| formula | system | method | remark | result |
|---|---|---|---|---|
| a 3-atom Pt cluster on bare cubic TaN(100), distorted | lowest form found, unreacted with the surface | r²SCAN+rVV10 | this method missed its lab check; the program warned about an electronic state; the slab's magnetism may be an artefact; a soft, vacancy-free slab, unlike the real crystal | average adatom–adatom binding energy per atom of the cluster, isolated-adatom reference (positive = attractive) 0.50 eV |
| Re4 cluster adsorbed on clean GaAs(110) | minimum-energy configuration found, non-reacted with the surface | r²SCAN+rVV10 | this method missed its lab check; may include a change of the surface itself; rests on an intact structure that is metastable against reacting with the surface; the flat form isn't level | average adatom–adatom binding energy per atom of the cluster, isolated-adatom reference (positive = attractive) 1.35 eV; formation energy per atom with respect to bulk metal 2.78 eV; per-atom atomisation energy of the adsorbed cluster into gas-phase atoms, leaving the clean slab 5.18 eV; fragmentation energy into adsorbed clusters of 2 and 2 atoms 2.72 eV |
| Bi4 cluster adsorbed on clean TiC(100) | minimum-energy configuration found, non-reacted with the surface | RPBE | the same calculation in r2SCAN+rVV10 missed its lab check | average adatom–adatom binding energy per atom of the cluster, isolated-adatom reference (positive = attractive) 0.53 eV; energy to remove one atom from the cluster as an isolated adatom 0.62 eV; per-atom atomisation energy of the adsorbed cluster into gas-phase atoms, leaving the clean slab 2.19 eV; fragmentation energy into adsorbed clusters of 2 and 2 atoms 0.08 eV |
| a 2-atom Sb cluster on Ag(111) | lowest form found, unreacted with the surface | r²SCAN+rVV10 | this method missed its lab check | average adatom–adatom binding energy per atom of the cluster, isolated-adatom reference (positive = attractive) 0.24 eV; energy to remove one atom from the cluster as an isolated adatom 0.47 eV; per-atom atomisation energy of the adsorbed cluster into gas-phase atoms, leaving the clean slab 2.93 eV |